Simulation summary

| Compound | Theory | Result |
|---|---|---|
| O adsorbed on monolayer Pt on Ru(0001) after exposure to 1000 L of O2 at 450 K | kinetic Monte Carlo on PET-MAD (a learned potential) | Θ(O) 0.37 ML |
| oxygen on a monolayer of Hf on Sc(0001) at +7% strain | PET-MAD (a learned potential) | O adsorption energy at 1/4 ML coverage -7.53 eV; differential adsorption energy of oxygen on going from 1/4 to 1/2 monolayer -7.09 eV; incremental adsorption energy of O from 1/2 to 1 ML coverage -6.34 eV; perpendicular O vibrational frequency at 1/4 ML 418 cm-1 |
| oxygen adsorbed on Al(111) strained by +8% | r2SCAN (VASP, four layers) | O adsorption energy at 1/4 ML coverage -4.65 eV; differential adsorption energy of oxygen on going from 1/4 to 1/2 monolayer -5.16 eV; incremental adsorption energy of O from 1/2 to 1 ML coverage -5.58 eV; work function change at 1/4 ML -0.16 eV |
| atomic oxygen on the V(110) surface following a 300 L O2 exposure at 700 K | kinetic Monte Carlo on PET-MAD (a learned potential) | Θ(O) 0.98 ML |
| oxygen on Pd(111) at +1.5% strain | the mean of r2SCAN and BEEF-vdW | O adsorption energy at 1/4 ML coverage -1.47 eV; differential adsorption energy of oxygen on going from 1/4 to 1/2 monolayer -0.755 eV; incremental adsorption energy of O from 1/2 to 1 ML coverage 0.443 eV; work function change at 1/4 ML 0.56 eV; perpendicular O vibrational frequency at 1/4 ML 427 cm-1; energy change on swapping the surface and subsurface layers under oxygen 0.00 eV/atom |
| C2F4-loss channel of H(H3C)2Si–CF2CF3 | OrbMol (a learned potential, on PBE0 structures) | barrier 2.325 eV; energy of reaction 0.238 eV |
| Sn for Si in the film (site 10, with 6 Ti and 3 Si as neighbours) at a contact of amorphous Ti0.50Si0.50 on Si, sample 14 | PET-MAD (a learned potential, unrelaxed) | ΔE_seg (bulk reference) 1.12 eV |
| (10-11) grain boundary in Ru with C at interstitial site 1, in a 2-fold supercell | r2SCAN (CP2K, on a learned potential's structure) | specific resistance AR 0.5386 fΩ m² |
| O/Fe(110) adsorption system | BEEF-vdW (Quantum ESPRESSO) | O adsorption energy at 1/4 ML coverage -3.26 eV; differential adsorption energy of oxygen on going from 1/4 to 1/2 monolayer -2.30 eV; incremental adsorption energy of O from 1/2 to 1 ML coverage -1.41 eV; work function change at 1/4 ML 0.58 eV |
| molybdenum Σ5(310) boundary with an interstitial oxygen impurity at site #3 | LDA (CP2K, unrelaxed, minimal basis) | specific resistance AR 0.657 fΩ m² |
| a (10-11) grain boundary in Ru with O for its roomy atom | LDA (SIESTA, on a learned potential's structure, single-ζ) | specific resistance AR 0.9997 fΩ m² |
| oxygen adsorbed on Ir(111) strained by +4% | r2SCAN (our DFT code, free layers: 2, layers: 4) | O adsorption energy at 1/4 ML coverage -2.32 eV; work function change at 1/4 ML -0.06 eV; perpendicular O vibrational frequency at 1/4 ML 422 cm-1 |
| Ga for Si in the film (site 7, with 7 Ti and 1 Si as neighbours) at a contact of amorphous Ti0.50Si0.50 on Si, sample 15 | r2SCAN (our DFT code, on VASP's structure) | ΔE_seg (bulk reference) -0.704 eV; change in electron Schottky barrier height 0.00183 eV |
| O migration path Sn(on Si0)-Si2+-CH2(on O) (SiO2/Si(001) interface, model A, entry #9, Si-Si = 2.36 Å, Si-O-Si = 138 deg) | PET-MAD (a learned potential) | energy difference for the hop (final minus initial) 0.745 eV; migration energy 3.18 eV |
| oxygen chemisorbed on a one-atom-thick rhenium overlayer on the (110) face of tungsten at +1 percent strain | the mean of r2SCAN and BEEF-vdW | O adsorption energy at 1/4 ML coverage -3.51 eV; differential adsorption energy of oxygen on going from 1/4 to 1/2 monolayer -3.18 eV; incremental adsorption energy of O from 1/2 to 1 ML coverage -2.73 eV; work function change at 1/4 ML 0.23 eV; perpendicular O vibrational frequency at 1/4 ML 492 cm-1; energy change on swapping the surface and subsurface layers under oxygen -0.12 eV/atom |
| O/Al(1 ML)/Re/Rh(111) (ε = -2.5%) | PET-MAD (a learned potential) | O adsorption energy at 1/4 ML coverage -5.36 eV; differential adsorption energy of oxygen on going from 1/4 to 1/2 monolayer -5.12 eV; incremental adsorption energy of O from 1/2 to 1 ML coverage -5.60 eV; perpendicular O vibrational frequency at 1/4 ML 513 cm-1 |
| O/Co(0001) adsorption system | r2SCAN (our DFT code, four layers) | O adsorption energy at 1/4 ML coverage -2.76 eV; differential adsorption energy of oxygen on going from 1/4 to 1/2 monolayer -1.91 eV; incremental adsorption energy of O from 1/2 to 1 ML coverage -1.09 eV; work function change at 1/4 ML 0.54 eV |
| oxygen on Pt(111) | r2SCAN (our DFT code) | O adsorption energy at 1/4 ML coverage -1.36 eV; differential adsorption energy of oxygen on going from 1/4 to 1/2 monolayer -0.753 eV; work function change at 1/4 ML 0.15 eV; perpendicular O vibrational frequency at 1/4 ML 464 cm-1 |
| the insertion of Si(SH)(NH2) into H3Ge-NH2 | OrbMol (a learned potential, on PBE0 structures) | binding energy Eb of the complex 37.81 kJ/mol; energy of the insertion transition state relative to the free reactants 18.07 kJ/mol; overall reaction energy -184.17 kJ/mol |
| interstitial Se in the amorphous film of an a-Ti0.50Si0.50/Si contact (site 2, 3 Ti and 7 Si neighbors, wide sample 2) | r²SCAN | excess volume introduced by the dopant 27.7 Å³; residual energy following removal of the dopant impurity 0.00020 eV; residual volume change after dopant removal (absolute value) 0.48 Å³ |
| oxygen adsorbed on Pb(111) strained by +3% | BEEF-vdW (Quantum ESPRESSO) | O adsorption energy at 1/4 ML coverage -1.55 eV; work function change at 1/4 ML -0.15 eV; perpendicular O vibrational frequency at 1/4 ML 78.8 cm-1 |
| C hopping along Ge(for Si⁴⁺)-O-Si⁴⁺ in amorphous SiO2, model A (across 31: Si-O-Si 142°) | HSE06 (VASP, on relaxed structures, arrangements: 3) | formation energy E_f relative to the atom in bulk crystalline Si 3.76 eV; energy difference for the hop (final minus initial) 0.704 eV |
| C hopping along NH(for O)-Si⁴⁺-O at a Si(110)/SiO2 interface, model A (around 17: Si-O-Si 135° and 117°) at -3.5% strain | HSE06 (VASP, on relaxed structures) | formation energy E_f relative to the atom in bulk crystalline Si 3.28 eV; energy difference for the hop (final minus initial) 1.82 eV |
| Mo Σ3(111) grain boundary with C at interstitial site 1 and a vacancy at the tight site (2-fold supercell) | PET-MAD (a learned potential) | segregation energy normalized by the number of defects -1.23 eV; grain boundary energy 1.88 J/m^2; volume expansion per unit boundary area 0.352 angstrom |